DFT results

Compound, System, Theory, Remark, Lattice thermal conductivity at room temperature with a boundary scattering length of 20 nm [W/(m·K)], Lattice thermal conductivity at room temperature with a boundary scattering length of 100 nm [W/(m·K)], Lattice thermal conductivity at room temperature with a boundary scattering length of 1000 nm [W/(m·K)]
3C-silicon carbide, "Cd replacing Si (Cd_Si), charge state +1, 3 unpaired electrons, free-carrier scattering neglected, defect concentration 1 × 10²⁰ cm⁻³", r²SCAN + T-matrix and Boltzmann transport, this method missed its lab check on dopants that give free carriers; the defect's scattering is probably a little low; leaves out scattering by the defect's spin or reorientation; may not be converged in the phonon mesh, 29.5, 63.6, 100